Simulation summary

With LDA on r2SCAN+rVV10 geometries, we obtain for Y on the Hf sublattice at the 180° domain boundary on (010) in polar orthorhombic Hf0.5Zr0.5O2 (Pca2_1, No. 29) (with the tetragonal pattern reversed and the polar layers in register, which is locally Pbca, cations ordered in planes that alternate along c, at +1% biaxial strain across the polar axis, charge -1, defect at (0, 0, 0) of the non-polar parent's cell, one defect per 53 Å² of wall, wall moving with oxygen crossing the cation plane) (remark: not checked against measurements; uncorrected for its images' field, which can attract the wall) a barrier to the wall stepping through the defect in the more favorable direction of 0.836 eV, a ΔE‡ of the domain-wall step through the defect, harder direction of 0.870 eV, a highest overall energy barrier for domain-wall motion past the defect in the easier direction of 0.836 eV and an overall migration barrier of the domain wall past the defect in the harder direction of 0.876 eV.